First-principles data

When an ordered monolayer of the amine C12H27N (R-NH2 → RNH2*, R = dodecyl) on unmodified HfO2(001) in the monoclinic phase (1-molecule cell, 3.79 molecules/nm²) is calculated with rev-vdW-DF2 (remark: not checked against measurements), the monolayer formation energy per molecule from the uncoated substrate and the vapor (negative values favorable) is -2.50 eV and the ΔE_rxn per unit area (vs uncoated surface + gas, negative if exothermic) is -9.5 eV/nm².